- isolated Bi adatom on clean β-Si3N4(0001), no chemical reaction with the support: r2SCAN+rVV10 (remark: this method missed its lab check; the surface is metastable, as it has a lower form) binding energy against the free atom (positive if bound) 2.83 eV
- a single Mn adatom on Pt(111), unreacted with the surface: r2SCAN+rVV10 (remark: this method missed its lab check; the program warned about an electronic state) binding energy against the free atom (positive if bound) 4.27 eV
- one Pd adatom on 4H-polytype SiC(0001) with every top Si capped by one H, surface reactions not excluded: HSE06+D3(BJ)//r2SCAN+rVV10 (remark: the same calculation in r2SCAN+rVV10 missed its lab check; it reacts with the surface, and a lower structure may well be missing) binding energy against the free atom (positive if bound) 2.43 eV
- lone W ad-atom directly on GaAs(110), with no layer in between, surface reactions not excluded: HSE06+D3(BJ)//r2SCAN+rVV10 (remark: the same calculation in r2SCAN+rVV10 missed its lab check; may include a change of the surface itself; an atom lies within the surface; it reacts with the surface, and a lower structure may well be missing) binding energy against the free atom (positive if bound) 4.88 eV
- lone Pd ad-atom directly on InP(110), with no layer in between, surface reactions not excluded: rev-vdW-DF2 (remark: the same calculation in r2SCAN+rVV10 missed its lab check; an atom lies within the surface; it reacts with the surface, and a lower structure may well be missing) binding energy against the free atom (positive if bound) 3.49 eV
- one Nb atom adsorbed on bare β-Mo2N-type tetragonal W2N(001), no chemical reaction with the support: r2SCAN+rVV10 (remark: this method missed its lab check; rests on an intact structure that is metastable against reacting with the surface; the slab's magnetism may be an artefact; the surface is metastable, as it has a lower form) binding energy against the free atom (positive if bound) 5.63 eV
- a single Fe adatom on α-cristobalite SiO2(101) with 4.9 single silanols per nm², unreacted with the surface: HSE06+D3(BJ)//r2SCAN+rVV10 (remark: the same calculation in r2SCAN+rVV10 missed its lab check) binding energy against the free atom (positive if bound) 0.57 eV
- single Ag adatom on bare C54-TiSi2(001), surface reactions not excluded: DFT-PBEsol (remark: the same calculation in r2SCAN+rVV10 missed its lab check; may include a change of the surface itself; it reacts with the surface, and a lower structure may well be missing; the thin slab distorts; the surface is metastable, as it has a lower form) binding energy against the free atom (positive if bound) 3.03 eV
- indium adatom on rhodium (111), no chemical reaction with the support: RPBE (remark: the same calculation in r2SCAN+rVV10 missed its lab check) binding energy against the free atom (positive if bound) 2.87 eV
- a single Mn adatom on bare θ-TaN(0001), ending in Ta, unreacted with the surface: RPBE (remark: the same calculation in r2SCAN+rVV10 missed its lab check) binding energy against the free atom (positive if bound) 3.02 eV
- a single Nb adatom on bare ZrN(100), unreacted with the surface: RPBE (remark: the same calculation in r2SCAN+rVV10 missed its lab check) binding energy against the free atom (positive if bound) 3.42 eV